Simulation summary

We ran DFT-HSE06 on H_i in low-density a-InGaZnO$_4$ (ρ = 4.75 g/cm³) (mean over 4 sites with 2 In around the hydroxyl's O) (remark: a learned potential made the glass; not checked against measurements) and found that its minimum one-hop energy barrier, proton to another O atom, q = +1 is 0.86 eV.